DFT results

## HNMe2 adsorbed on β-Si3N4(0001) with 6.0 Si-H and 6.0 NH per nm², molecular adsorption, coverage 0.67 nm⁻²
r2SCAN+rVV10 results
remark: not checked against measurements
binding energy to the surface (negative if bound): -0.50 eV

## Ru(10-10) with adsorbed ZrCl4 and no other surface species or termination layer, molecular adsorption, coverage 1.09 nm⁻²
vdW-DF2 results
remark: the same calculation in r2SCAN+rVV10 missed its lab check
binding energy to the surface (negative if bound): -2.62 eV

## atomic N adsorbed on bare tetragonal W2N(001), of the β-Mo2N type, areal density of adsorbates: 0.68 nm⁻²
r2SCAN+rVV10 results
remark: this method missed its lab check; the surface is metastable, as it has a lower form
binding energy to the surface (negative if bound): -5.86 eV
adsorption energy referenced to half a gas-phase N2 molecule: -1.07 eV

## Ta(NtBu)(NEt2)3 adsorbed on hydroxylated bixbyite In2O3(111), with 3.4 bridging OH per nm², molecular adsorption, coverage 0.56 nm⁻²
RPBE-D3//r2SCAN+rVV10 results
remark: not checked against measurements
binding energy to the surface (negative if bound): -1.35 eV

## Si-terminated PtSi(011) (axes b < a < c) with 5.1 F per nm² preadsorbed plus adsorbed atomic I, supercell area of 1.58 nm²
r2SCAN+rVV10//rev-vdW-DF2 results
remark: the same calculation in rev-vdW-DF2 missed its lab check on clean surfaces
ΔE_ads (negative for stable adsorption): -1.78 eV
ΔΔE_ads vs. clean surface (positive = weaker binding): 1.10 eV

## Rh(Me-amd)(CO)2 adsorbed on Rh(111) precovered with 15.9 Zn per nm², 1.57 nm² cell, Me-amd: N,N'-dimethylacetamidinate
RPBE//rev-vdW-DF2 results
remark: the same calculation in rev-vdW-DF2 missed its lab check on clean surfaces
ΔE_ads (negative for stable adsorption): 0.53 eV

## CH3 adsorbed on Si-terminated CoSi2(111) precovered with 1.8 PF3 per nm², 1.12 nm² cell
RPBE//rev-vdW-DF2 results
remark: the same calculation in rev-vdW-DF2 missed its lab check on clean surfaces
ΔE_ads (negative for stable adsorption): -1.84 eV
ΔΔE_ads vs. clean surface (positive = weaker binding): 0.06 eV

## SiH3Cl on Ni/Si-terminated NiSi(111) in the presence of preadsorbed PF3 (2.6 × 10¹⁴ cm⁻²), supercell area of 1.16 nm²
r2SCAN+rVV10//rev-vdW-DF2 results
remark: the same calculation in rev-vdW-DF2 missed its lab check on clean surfaces; an adsorbed state may be short-lived
ΔE_ads (negative for stable adsorption): -0.42 eV
ΔΔE_ads vs. clean surface (positive = weaker binding): -0.05 eV

## Al(N(CH3)2)3 adsorbed on Al-terminated θ-CuAl2(001) precovered with 2.2 hfac per nm², 1.83 nm² cell, hfac: hexafluoroacetylacetonate
RPBE//rev-vdW-DF2 results
remark: the same calculation in rev-vdW-DF2 missed its lab check on clean surfaces; the surface itself rearranges; the layer rearranges into a higher form than its reference, and a lower one may exist; the layer has a lower arrangement that the search missed; the search may have missed a lower arrangement of the layer
ΔE_ads (negative for stable adsorption): 1.63 eV

## Al(N(CH3)2)3 adsorbed on Al-terminated RuAl(100) precovered with 22.3 Ru per nm², 1.61 nm² cell
RPBE//rev-vdW-DF2 results
remark: the same calculation in rev-vdW-DF2 missed its lab check on clean surfaces; the program warned about an electronic state; the search may have missed a lower arrangement of the layer
ΔE_ads (negative for stable adsorption): -1.97 eV
ΔΔE_ads vs. clean surface (positive = weaker binding): -0.82 eV

## SiCl4 adsorbed on Ni(111)
rev-vdW-DF2 results
remark: this method missed its lab check
ΔE_ads (negative for stable adsorption): -0.44 eV
formation energy referenced to gas-phase HCl, SiH4 and H2: -3.60 eV

## Si2Cl6 on N(CH3)2-covered, Si-terminated Mo3Si(110) (N(CH3)2 coverage 3.0 nm⁻²), supercell area of 1.35 nm²
RPBE//rev-vdW-DF2 results
remark: the same calculation in rev-vdW-DF2 missed its lab check on clean surfaces
ΔE_ads (negative for stable adsorption): 0.30 eV

## O3 adsorbed on α-cristobalite SiO2(101) with 4.9 OCH3 per nm², coverage 0.61 per nm², intact
rev-vdW-DF2//r2SCAN+rVV10 results
remark: not checked against measurements; at best metastable, as a reacted form is lower in r2SCAN+rVV10
binding energy to the surface (negative if bound): -0.14 eV

## CH3OH on PF3-precovered Mo(110) (3.6 PF3/nm²), supercell area of 1.12 nm²
r2SCAN+rVV10//rev-vdW-DF2 results
remark: the same calculation in rev-vdW-DF2 missed its lab check on clean surfaces
ΔE_ads (negative for stable adsorption): -1.31 eV
ΔΔE_ads vs. clean surface (positive = weaker binding): -0.34 eV

## TiI4 adsorbed on Al-terminated Al3Ti(110) precovered with 17.9 Ti per nm², supercell area of 1.4 nm²
r2SCAN+rVV10//rev-vdW-DF2 results
remark: the same calculation in rev-vdW-DF2 missed its lab check on clean surfaces; may include the slab's own magnetism; the program warned about an electronic state; it may split as it lands
ΔE_ads (negative for stable adsorption): -7.64 eV
ΔΔE_ads vs. clean surface (positive = weaker binding): -4.97 eV

## CH3OH adsorbed on the Ir (100) facet
RPBE//rev-vdW-DF2 results
remark: the same calculation in rev-vdW-DF2 missed its lab check
ΔE_ads (negative for stable adsorption): -0.13 eV
formation energy referenced to gas-phase CH4, H2O and H2: 1.16 eV